Computed values

A tungsten substitutional on platinum (site 3 of 3) in AlPt3 [P4/mbm] (1/24 substitution) was studied in DFT-PBEsol (remark: doubtful: the cells may differ in a second way, such as a distortion that only some of them made, so their differences needn't come from the stated change), where its density of states within about 0.4 eV of the Fermi level equals 0.522 states/eV per atom.
Within DFT-PBEsol, a neutral vacancy on the hafnium sublattice in Hf2Al2Ti2C5 [R-3m] (periodic cell with 33 atoms) (remark: doubtful: the average over energy may be far from the value at the Fermi level itself, and can even change the other way) is found to have a density of states within about 0.4 eV of the Fermi level of 0.205 states/eV per atom.